the (110) Ti2ZnAl surface (P4/mmm) (9.9 Å slab) was studied in HSE06, where its calculated electronic band gap equals 0.0 eV.
Within GW (G0W0@r2SCAN), ordered Mo0.75W0.25Se2 (Imm2) is found to have a calculated electronic band gap of 1.2 eV.
Within HSE03, a (110) film of Y3Pt2Ni (film thickness ~12 Å, {110}-oriented with respect to the parent cubic axes) is found to have a calculated electronic band gap of 0.0 eV.
The (100) surface of TaAsTe (Immm) (7.1 Å film) was studied in HSE06, where its calculated electronic band gap equals 0.0 eV.
the (100) Al3PAs2 surface (I-4m2) (6.0 Å slab) was studied in HSE06, where its calculated electronic band gap equals 0.9 eV.
Yb2GdIn3 (P-3m1) was studied in HSE06, where its calculated electronic band gap equals 0.0 eV.
the (110) AgBSe2 surface (I-42d) (10.0 Å slab) was studied in HSE06, where its calculated electronic band gap equals 2.6 eV.
the (110) MgAgP surface (F-43m) (10.7 Å slab) was studied in HSE06, where its calculated electronic band gap equals 0.7 eV.
TiNb3NiCu3 (Pmm2) was studied in PBEsol, where its calculated electronic band gap equals 0.0 eV.
the (010) MgRuGa2 surface (P21/c) (11.1 Å slab) was studied in PBEsol, where its calculated electronic band gap equals 0.0 eV.
ordered CrFe2Al0.75Ga0.25 (P-43m) was studied in r2SCAN, where its calculated electronic band gap equals 0.0 eV.
Within HSE06, the (100) WCo2Ni surface (I4/mmm) (9.0 Å slab) is found to have a calculated electronic band gap of 0.0 eV.
Within optB88-vdW, the (100) surface of Cd4HgS4Se (Imm2) (8.3 Å film) is found to have a calculated electronic band gap of 1.2 eV.
the (110) Ti4MoBi surface (C2/m) (12.9 Å slab) was studied in HSEsol, where its calculated electronic band gap equals 0.0 eV.
Within HSE12s, a (100) film of BaPtGa3 (thickness ≈ 11 Å, Al substituted for the outermost Ga) is found to have a calculated electronic band gap of 0.0 eV.
EuZn2SiGe (Cmcm) was studied in HSE06, where its calculated electronic band gap equals 0.0 eV.
Within TASK, a sheet of Ga2Se3 (C2/m) (1 layer) is found to have a calculated electronic band gap of 2.2 eV. When bulk Ga2Se3 (β, Cc) is measured, the band gap is 1.96 eV (300 K, indirect, electroabsorption).
Within r2SCAN, the (11-20) KRhSe2 surface (R-3m) (9.6 Å slab) is found to have a calculated electronic band gap of 0.3 eV.
Within HSE06, the (110) surface of CoPt3 (Pmmm) (6.6 Å film) is found to have a calculated electronic band gap of 0.0 eV.
Within vdW-DF3-opt1, the (11-20) surface of Ti4SiC2As (P-6m2) (6.2 Å film) is found to have a calculated electronic band gap of 0.0 eV.
Within HSE12s+SOC, the (110) MgPt2Al surface (P4/mmm) (4.1 Å slab) is found to have a calculated electronic band gap of 0.0 eV.
Within HSE06, Li2BaCaP2 (P-3m1) is found to have a calculated electronic band gap of 1.4 eV.
Li2Y2IBr7 (Cm) was studied in HSE06+D3, where its calculated electronic band gap equals 3.7 eV.
Within PBEsol, the (100) ordered Ba1.5Sr1.5Mg surface (Immm) (8.9 Å slab) is found to have a calculated electronic band gap of 0.0 eV.
Pb2Ge5Se5Te2 (Imm2) was studied in SCAN+rVV10, where its calculated electronic band gap equals 0.2 eV.
Within r2SCAN, the (10-10) Li2NbF6 surface (P-31m) (8.6 Å slab) is found to have a calculated electronic band gap of 0.0 eV.
Within vdW-DF2, Sn3Se4 (C2/m) is found to have a calculated electronic band gap of 0.0 eV.
Within HSE06, the (101) YGeS surface (P4/nmm) (6.9 Å slab) is found to have a calculated electronic band gap of 1.3 eV.
CoNi3Mn4 (Im-3m) was studied in PBEsol+DMFT, where its calculated electronic band gap equals 0.0 eV.
Within r2SCAN+SOC, the (110) Sc2RuBi surface (P4/mmm) (4.6 Å slab) is found to have a calculated electronic band gap of 0.0 eV.
The (101) surface of Ta3Mo2Fe (P4/mmm) (9.0 Å film) was studied in HISS, where its calculated electronic band gap equals 0.0 eV.
Within AM05, the (101) VWSn surface (I4/mmm) (9.4 Å slab) is found to have a calculated electronic band gap of 0.0 eV.